DFT results

Crystal & Case & Functional & Remark & Areal density of contacts from the film's O to the electrode's Ti [per nm²] & Shortest length of contacts from the film's O to the electrode's Ti [Å] & Mean length of contacts from the film's O to the electrode's Ti [Å] & Areal density of contacts from the film's Hf to the electrode's Ti [per nm²] & Shortest length of contacts from the film's Hf to the electrode's Ti [Å] & Mean length of contacts from the film's Hf to the electrode's Ti [Å] \\
\hline
ferroelectric o-phase (Pca21) Hf0.5Zr0.5O2 (001) layer between two grounded N-terminated TiN (111) contacts & 8 cation planes thick, ordered alloy, rock-salt TiN strained to fit the film, abrupt single-domain model, polarization counted from cubic fluorite, at the interface that the polarization points away from & r²SCAN+rVV10 & not checked against measurements; an electrode reconstructed & 8.8 & 1.93 & 2.05 & 5.0 & 3.09 & 3.50 \\